Computed values

initially bare MgO(100), then modified (O replaced by 2 F: 11.4 per nm²), recoil ejection of MgF4 from the surface, kick along the outward normal to the group MgF4 as a whole with ligands that it shared with its neighbours, which has 1 Mg-F and 7 F-Mg bonds to the surface and whose Mg lies 0.45 Å below the highest atom, 1.41 nm² cell at 0 K / r2SCAN meta-GGA / pre-recoil average Bader net charge of the magnesium atoms bonded to it 1.70 e